First-principles data

reaction MoCpN* → Mo(Cp)* + N* on Mo(110) by harmonic transition-state theory on RPBE//rev-vdW-DF2 (remark: an adsorbate's ring lies on the surface, and has nearly left its metal) -> log10 of the backward rate constant in site⁻¹ s⁻¹ at 300 °C and unit coverages 8.2
dissociation of adsorbed Al(CH₃)₂Cl into adsorbed Al(CH₃)₂ and Cl on Al/Ni-terminated NiAl(110) at a preadsorbed Ni coverage of 22.4 nm⁻², supercell area of 0.94 nm² by harmonic transition-state theory on RPBE//rev-vdW-DF2 (remark: an adsorbed state may be short-lived; the surface itself rearranges; the layer rearranges into a lower form than its reference; the layer rearranges into a higher form than its reference, and a lower one may exist) -> log10 of the backward rate constant in site⁻¹ s⁻¹ at 300 °C and unit coverages 7.1
surface reaction of adsorbed Si₂H₆ with adsorbed Cl, giving adsorbed SiH₃SiH₂ and HCl, on the mixed Ni/Si-terminated (010) face of NiSi with axes ordered b < a < c by harmonic transition-state theory on r²SCAN+rVV10//rev-vdW-DF2 (remark: the same calculation in rev-vdW-DF2 missed its lab check on barriers; the barrier may be far too high, as the path may not begin at the reactant's lowest pose) -> log10 of the backward rate constant in site⁻¹ s⁻¹ at 300 °C and unit coverages 9.0
O-precovered Rh(211) (7.5 × 10¹⁴ O cm⁻²): O₂* → 2 O*, supercell area of 1.07 nm² by harmonic transition-state theory on rev-vdW-DF2 (remark: this method missed its lab check on clean surfaces' barriers; the layer rearranges into a higher form than its reference, and a lower one may exist; no saddle, as the path falls straight to the products) -> log10 of the backward rate constant in site⁻¹ s⁻¹ at 300 °C and unit coverages 0.9
the reaction N2H4* → 2 NH2* on Ir(211) precovered with 1.6 acac per nm², 1.82 nm² cell, acac: acetylacetonate by harmonic transition-state theory on RPBE//rev-vdW-DF2 (remark: the layer has a lower arrangement that the search missed; the layer rearranges into a higher form than its reference, and a lower one may exist; the search may have missed a lower arrangement of the layer) -> log10 of the backward rate constant in site⁻¹ s⁻¹ at 300 °C and unit coverages -5.8